Calculations on intermetallic Cu3Hg (space group No. 194) with r2SCAN yield a computed band gap of 0.0 eV. With HSE06, we obtain for Be2GeN4Si (space group No. 31) a formation energy of -1.0 eV/atom.